DFT results

tetragonal Al3Ru2 (space group I4/mmm, tetragonal), freestanding 0.65-nm-thick (110)-oriented thin film, at 300 K, for charge transport in the [1-10] direction in a slab of 3 atomic planes by PBEsol + non-self-consistent spin-orbit coupling on rescaled r²SCAN geometries (remark: not checked against measurements) -> ballistic conductance per width 5.10 G₀/nm, ballistic conductance per cross-sectional area 0.606 ×10¹⁵ S/m², ratio to the bulk's ballistic conductance per area 1.19, ratio to the bulk's conductivity (at the same constant relaxation time) 0.814
α-cristobalite SiO2(101) surface with 4.9 single silanol groups per nm², band of the antisymmetric Si-O stretch of O bonded to two Si (one mode per cell) at the reacting site after the step O-H* + SiMe3(NMe2) → O-SiMe3* + HNMe2, cell area 1.6 nm² by rev-vdW-DF2 (remark: such values missed their lab check in r2SCAN+rVV10; the product may have lower forms) -> harmonic wavenumber 1046 cm-1